Simulation summary

Task: estimate the r²SCAN+rVV10 result for trilithium antimonide (#225).
Answer: magnetization M 0.00 Bohr magnetons per atom